{"compound": "Ni at the Σ9 (221)[1-10] symmetric tilt grain boundary in fcc Rh", "system": "substituting for Rh, 4.62 solute atoms per nm²", "method": "DFT (LDA)", "remark": "the functionals differ on the solute's moment", "magnetic moment of the Ni solute [μB]": 0.00}